DFT-r2SCAN run on O6PtSr2Ti (I4/m), (103) slab (remark: may be polar) finished: surface energy = 1.49 J m⁻²
DFT-r2SCAN run on AlCo2Gd2 (Immm), (112) slab finished: surface energy = 1.25 J m⁻²
DFT-r2SCAN run on NiPrZn (P-62m), (21-31) slab, NM calculation finished: surface energy = 1.18 J m⁻²
DFT-r2SCAN run on Ag15CuCd8Si8S32 (P1), (11-1) surface finished: surface energy = 0.23 J m⁻²
DFT-r2SCAN run on C5Hf5Zr (Cm), (131) slab finished: surface energy = 1.97 J m⁻²
DFT-r2SCAN run on Au5Nd2Zn5 (Pmmm), (111) slab finished: surface energy = 1.14 J m⁻²
r2SCAN+rVV10 run on NiAs-type NbS (P6_3/mmc), (10-11) slab (remark: perhaps lowered by a distortion) finished: surface energy = 1.27 J m⁻²
r2SCAN+rVV10 run on Cu2PdTe6 (P2_1/c), (101) slab finished: surface energy = 0.38 J m⁻²